Calculated properties

compound & symmetry & functional & onset of opposite-spin states below the top of the valence band [eV] & conduction band edge splitting ΔEc between spin channels [eV] \\
\hline
NpRbCl2F6 & Immm & r2SCAN+rVV10 & 1.49 & 0.59 \\